Simulation summary

| Formula | Case | Functional | Remark | log10 of the forward rate constant from the adsorbed state (s⁻¹) at 250 °C |
|---|---|---|---|---|
| methylated amorphous SiO₂ with 2.8 Si-CH₃/nm² and 1.4 OH/nm² (model of SiOCH) | reaction O-H* + Ru(PhEt)(Et-chd) → O-Ru(Et-chd)(PhEt·H)* (Ru(PhEt)(Et-chd) = (1-ethyl-1,4-cyclohexadiene)(ethylbenzene)ruthenium), 1.45 nm² cell, gas at 10 Pa | transition-state theory on rev-vdW-DF2//r2SCAN+rVV10 | this method missed its lab check on sticking probabilities; a lower path may exist; one patch of a glass that a learned potential made; the slab may have a lower form; with estimated vibrations | 0.1 |